DFT results

Within PW6B95-D3(BJ)//ωB97X-D3(BJ), the product complex of the gas-phase ligand exchange Pt(acac)2 + SiH2Cl2 → Pt(acac)Cl + SiH2ClOC(CH3)(CHC(CH3)(O)) (singlet; acac: acetylacetonate) (remark: not checked against measurements) is found to have a H_rel (298 K, separated reactants as zero) of -34.2 kJ/mol.
the product complex of the gas-phase reaction Hf(CH3O)3Cp + Si(OH)2(OSiH3)2 → Hf(OSi(OH)(OSiH3)2)(CH3O)2Cp + CH3OH (singlet; second reactant: a molecular model of a geminal silanol; surface modeled: silica) was studied in ωB97M-V//ωB97X-D3(BJ) (remark: not checked against measurements), where its H_rel (298 K, separated reactants as zero) equals -91.0 kJ/mol.
the product complex of the gas-phase reaction Hf(CH3)2Cp2 + SiH(OSiH3)3 → Hf(Si(OSiH3)3)(CH3)2Cp + CpH (singlet; second reactant: a molecular model of a hydride; surface modeled: silica) was studied in PW6B95-D3(BJ)//ωB97X-D3(BJ) (remark: not checked against measurements), where its H_rel (298 K, separated reactants as zero) equals 181.7 kJ/mol.
Within r²SCAN-D4//ωB97X-D3(BJ), the product complex of the gas-phase silylation Ir(EtCp)(cod) + SiH4 → Ir(SiH3)(cod) + EtCpH (singlet; EtCpH: 1-ethylcyclopentadiene, cod: 1,5-cyclooctadiene) (remark: not checked against measurements) is found to have a H_rel (298 K, separated reactants as zero) of -9.3 kJ/mol.
Within PW6B95-D3(BJ)//ωB97X-D3(BJ), the post-reactive complex for Ni(CH2CHCH2)2 + SiH2Cl2 → Ni(CH2CHCH2)Cl + SiH2ClCH2CHCH2 (ligand exchange, gas phase) (multiplicity = 1) (remark: not checked against measurements) is found to have a H_rel (298 K, separated reactants as zero) of -32.3 kJ/mol.
Within PW6B95-D3(BJ)//ωB97X-D3(BJ), the reactant complex of the gas-phase ligand exchange Rh(cod)Cp + AlCl3 → Rh(cod)Cl + AlCpCl2 (singlet; cod: 1,5-cyclooctadiene) (remark: not checked against measurements) is found to have a H_rel (298 K, separated reactants as zero) of -83.2 kJ/mol.
Within PBE0-D3(BJ)//ωB97X-D3(BJ), the prereaction complex for SiCl3(CH2CH2CH3)(g) + Si(NH2)(OSiH3)3(g) → SiCl2(NH2)(CH2CH2CH3)(g) + SiCl(OSiH3)3(g) (singlet; second reactant: a molecular model of an amino group on oxide; surface modeled: silicon oxynitride) (remark: not checked against measurements) is found to have a H_rel (298 K, separated reactants as zero) of -25.1 kJ/mol.
the product complex of the gas-phase reaction Al(CH3CH(CH3)O)(CH3)2 + Si(OOH)(OSiH3)3 → Al(OOSi(OSiH3)3)(CH3)2 + CH3CH(CH3)OH (singlet; second reactant: a molecular model of a hydroperoxide; surface modeled: silica) was studied in PBE0-D3(BJ)//ωB97X-D3(BJ) (remark: not checked against measurements), where its H_rel (298 K, separated reactants as zero) equals -126.8 kJ/mol.
the reactant complex of the gas-phase reaction MoO2Br2 + Si(OH)(OSiH3)3 → MoO2(OH)Br + SiBr(OSiH3)3 (singlet; second reactant: a molecular model of a lone silanol; surface modeled: silica) was studied in PBE0-D3(BJ)//ωB97X-D3(BJ) (remark: not checked against measurements), where its H_rel (298 K, separated reactants as zero) equals -40.4 kJ/mol.
Within r²SCAN-D4//ωB97X-D3(BJ), the reactant complex of the gas-phase ligand exchange Ni(CH2CHCH2)Cp + AlH(CH3)2 → NiHCp + Al(CH2CHCH2)(CH3)2 (multiplicity = 1) (remark: not checked against measurements) is found to have a H_rel (298 K, separated reactants as zero) of -82.1 kJ/mol.
the entrance complex for the Si(CH3)3 + OH abstraction channel of the gas-phase O + SiH(CH3)3 reaction (spin triplet) was studied in PBE0-D3(BJ)//ωB97X-D3(BJ) (remark: not checked against measurements), where its H_rel (298 K, separated reactants as zero) equals -9.7 kJ/mol.
an intermediate of the gas-phase reaction MoCl5 + Si(NH2)3 → MoCl4 + SiCl(NH2)3 (triplet, with both the old and the new bonds, off the path; second reactant: a molecular model of a K centre, which is a threefold Si with an unpaired electron; surface modeled: silicon nitride) was studied in r²SCAN-D4//ωB97X-D3(BJ) (remark: not checked against measurements), where its H_rel (298 K, separated reactants as zero) equals -255.0 kJ/mol.
the prereaction complex for Si(CH3)3(OCH3)(g) + Si(O)(OSiH3)3(g) → Si(CH2)(CH3)2(OCH3)(g) + Si(OH)(OSiH3)3(g) (doublet; second reactant: a molecular model of a non-bridging oxygen, which is an Si-O radical; surface modeled: silica) was studied in PBE0-D3(BJ)//ωB97X-D3(BJ) (remark: not checked against measurements), where its H_rel (298 K, separated reactants as zero) equals -39.3 kJ/mol.
Within ωB97M-V//ωB97X-D3(BJ), the product complex of the gas-phase protolysis Ir(acac)(cod) + HCl → Ir(cod)Cl + Hacac (singlet; Hacac: acetylacetone (enol), acac: acetylacetonate, cod: 1,5-cyclooctadiene) (remark: not checked against measurements) is found to have a H_rel (298 K, separated reactants as zero) of -44.4 kJ/mol.
Within PBE0-D3(BJ)//ωB97X-D3(BJ) (ωB97X-V for some structures), the prereaction complex for the ligand exchange ReCl5(g) + Si2H6(g) → ReHCl4(g) + SiH3SiH2Cl(g) (spin triplet) (remark: not checked against measurements; strong spin-orbit coupling is left out) is found to have a H_rel (298 K, separated reactants as zero) of -15.1 kJ/mol.
the reactant complex of the gas-phase reaction HfCl4 + Si(NH2)4 → Hf(NH2)Cl3 + SiCl(NH2)3 (singlet; second reactant: a molecular model of an amino group; surface modeled: silicon nitride) was studied in r²SCAN-D4//ωB97X-D3(BJ) (remark: not checked against measurements), where its H_rel (298 K, separated reactants as zero) equals -148.3 kJ/mol.